First-principles data

Formula & Symmetry & Functional & Remark & ΔE$_{f}$ [eV atom⁻¹] \\
\hline
Sc$_{5}$Al$_{3}$C & P6$_{3}$/mcm & PET-OMAD-S (machine-learned potential) & - & -0.40 \\
InAu$_{2}$Sb$_{3}$ & Imm2 & PBEsol & - & 0.00 \\
SrCu$_{2}$O$_{3}$ & Pmmn & MS0 & doubtful: it includes the strain energy of another functional's geometry & -1.47 \\
C$_{24}$H$_{15}$F$_{6}$O$_{8}$SbS$_{8}$ & P-1 & r²SCAN+rVV10 & - & -0.48 \\